CsEuMnO3 (Cmcm, no. 63); HSE06; calculated least direct gap: 1.66 eV
KBaCuH4 (P2_1/m, no. 11); HSE06; calculated least direct gap: 3.38 eV; calculated band gap with spin-orbit coupling: 3.07 eV
Ba3Pr2UAs6 (C2/m, no. 12); r2SCAN+rVV10 (remark: 4f levels left out); calculated least direct gap: 0.62 eV; calculated band gap with spin-orbit coupling: 0.49 eV; calculated least direct gap with spin-orbit coupling: 0.51 eV
Na2Al2Se3S (C2, no. 5); HSE06; calculated least direct gap: 3.91 eV; calculated band gap with spin-orbit coupling: 3.87 eV
AlRhNpO6 (P4_2nm, no. 102); HSE06; calculated least direct gap: 2.31 eV
GaTeSe2 (Pm, no. 6); HSE06; calculated least direct gap: 1.30 eV; calculated band gap with spin-orbit coupling: 1.25 eV; calculated least direct gap with spin-orbit coupling: 1.25 eV
Cu2O(SO4) (Pnnm, no. 58); HSE06; calculated least direct gap: 2.88 eV
Ca3SnSi2O9 (P2_1/c, no. 14); HSE06; calculated least direct gap: 5.51 eV; calculated band gap with spin-orbit coupling: 5.48 eV; calculated least direct gap with spin-orbit coupling: 5.51 eV